Calculated properties

- HfO₂(-111) (monoclinic, hydroxylated, 2.3 terminal OH nm⁻² + 2.3 bridging OH nm⁻²), surface Hf atom (bonded to 6 O, and to N of the adsorbate; 1.7 Å below the adsorbate-free surface's top heavy atom; one of 2 alike) beside the adsorbed product of the step O-Hf(NEtMe)3* → O-Hf(NEtMe)(NMeCHMe)* + HNEtMe (earlier: Hf(NEtMe)4 binds at O-H and loses NEtMe as HNEtMe), areal coverage of 0.76 per square nanometer: HSE06 ΔSCF on r2SCAN+rVV10 geometries (remark: its lab check passed, but had no case like this; the product may have lower forms; less sure, as electrons probably drifted into a level that the hole pulls down; less sure for a transition metal in a compound) core-level Hf 4f7/2 binding-energy shift (relative to the substrate's own line) -0.11 eV